DFT results

| crystal | space group | functional | remark | ΔE_mix vs. F-43m HgTe and F-43m MgTe [meV atom⁻¹] |
|---|---|---|---|---|
| HgMgTe2 | P-4m2 | hybrid DFT (HSE06) | doubtful: it includes the strain energy of another functional's geometry | 8.410 |